HSE06 with spin-orbit coupling gives Cu2Ge3Te2I4 in P-3m1 an E$_g$,dir − E$_g$ (HSE06+SOC) of 0.00 eV and a SOC-induced band gap narrowing (HSE06) of 0.20 eV. r2SCAN predicts that LaCu4Ag in F-43m has a shear modulus G of 31 GPa and an elastic modulus (E) of 83 GPa. HSE06 predicts that BaSr2Ti2O7 in I4/mmm has a formation energy per atom of -3.19 eV atom⁻¹. r2SCAN gives the (100) surface of Mg3Rh2Cu2CdSb4 in Pm an E$_{ad}$ (intact H$_2$, r2SCAN) of -0.30 eV.